First-principles data

TASK predicts that Zn on Hf's site near the interface of amorphous HfO2 on amorphous In3GaZn2O8 (5.4 Å into the amorphous HfO2 from interface 1, at a site bonded to 6 O) (remark: one site in one model; involves a charge at which the stack's own anions bond to each other; the same calculation in HSE06 missed its lab check) has a transition level above valence band of amorphous In3GaZn2O8 (0/-2) of 0.23 eV.